First-principles data

When rhombohedral MgGa2GeO6 (space group R3) is calculated with r2SCAN (remark: without LO-TO splitting), the highest optical phonon frequency at Γ is 703 cm⁻¹.
When tetragonal AuIn3As2Te2 (space group P-4m2) (keeping the AgIn3As2Te2 lattice) is calculated with r2SCAN (remark: without LO-TO splitting), the highest optical phonon frequency at Γ is 206 cm⁻¹.
When monoclinic SbS2 (space group C2/m) (ε_biax = -1% in the (001) plane) is calculated with r²SCAN+D3(BJ) (remark: without LO-TO splitting), the highest optical phonon frequency at Γ is 484 cm⁻¹.
When orthorhombic SiTe2 (silicon ditelluride) (space group Ibam) (ε_biax = +1.5% in the (001) plane) is calculated with r²SCAN+D3(BJ) (remark: without LO-TO splitting), the highest optical phonon frequency at Γ is 414 cm⁻¹.
When In2GaAlP3Sb (space group Cm) (+1% biaxial strain in the (001) plane) is calculated with PBEsol (remark: without LO-TO splitting), the highest optical phonon frequency at Γ is 377 cm⁻¹.
We ran PET-MAD-S 1.6 (machine-learned potential) on cubic WO2 (tungsten dioxide) (space group Fm-3m) (ε_biax = -0.5% in the (001) plane) (remark: without LO-TO splitting) and found that its highest optical phonon frequency at Γ is 537 cm⁻¹.
When tetragonal Ta4W3 (space group I4/mmm) is calculated with r2SCAN (remark: without LO-TO splitting), the highest optical phonon frequency at Γ is 191 cm⁻¹.
When orthorhombic ScPb (space group Cmcm) is calculated with HSE06 (remark: without LO-TO splitting), the highest optical phonon frequency at Γ is 208 cm⁻¹.